Simulation summary

crystal	system	theory	remark	greatest absolute value of e²qQ/h (C_Q) for ⁷¹Ga among 14 such sites occupied by gallium [MHz]	site-to-site variation (1σ) in the magnitude of the ⁷¹Ga nuclear quadrupole coupling constant C_Q among 14 gallium sites [MHz]	size of the quadrupole coupling C_Q of ⁷¹Ga (mean over the 11 sites where it's bonded to 3 O and 1 H) [MHz]	size of the quadrupole coupling C_Q of ⁷¹Ga (mean over the 3 sites where it's bonded to 4 O and 1 H) [MHz]
amorphous InGaZnO4 of low density (5.53 g/cm³)	nearest metal to an H on metal at an O vacancy holding one H (charge +1)	HSE06 on r²SCAN geometries	such values missed their lab check; a learned potential made the glass; some sites include a lasting rearrangement of the glass	31.9	6.9	18.2	18.0